First-principles data

Calculations on the initial uptake of triethylaluminium after the inhibitor (dimethylamino)trimethylsilane (100 Pa; a layer with a one-molecule gap in each cell wherever it stays) on clean (0001) surface of ruthenium in comparison with amorphous SiO2 bearing 4.1 OH per square nanometer (10 Pa precursor partial pressure) with transition-state theory on rev-vdW-DF2//r2SCAN+rVV10 (no better than guessing on published processes) (remark: this method missed its lab check on sticking probabilities; first steps on ideal surfaces, not a film's selectivity; one patch of a glass that a learned potential made; the slab has a lower form; this approach missed its lab check on selectivity; uptake on Ru(0001) may be too high; uptake on SiO2 may be too high) yield a log10 of the ratio of the uptake rate on Ru(0001) to that on SiO2 at 150 °C of 4.0 and a log10 of the ratio of the uptake rate on Ru(0001) to that on SiO2 at 250 °C of 4.5.